Crystal & System & Method & Remark & Result \\
\hline
alpha-quartz SiO$_{2}$ & zinc replacing silicon, total magnetization (μB): 1 for q = -1, 0 for q = -2 & DFT-r2SCAN & such energies were too low in their lab check & vertical emission energy if radiative (electron capture at charge -1) 2.96 eV; vertical photoionization energy (electron release from charge -2) 4.57 eV; vertical emission energy if radiative (hole capture at charge -2) 2.03 eV; vertical photoionization energy (hole release from charge -1) 3.65 eV \\
m-HfO$_{2}$ & nitrogen interstitial, total magnetization (μB): 1 for q = 0, 0 for q = -1 & DD-r2SCAN & the host also self-traps holes; such values missed their lab check & vertical emission energy if radiative (hole capture at charge -1) 1.45 eV; vertical photoionization energy (hole release from charge 0) 4.93 eV \\